compound	symmetry	case	functional	result
Zr₂Fe₃Ge	P6₃/mmc, No. 194	-	AM05	net moment 0.68 μB/atom
NaInO₂	R3̄m, No. 166	on the lattice of AgInO2	PBE+D3(BJ)	elastic constant C11 161.6 GPa; elastic constant C12 60.89 GPa; elastic constant C13 53.49 GPa; elastic constant C33 272.2 GPa; elastic constant C44 -36.28 GPa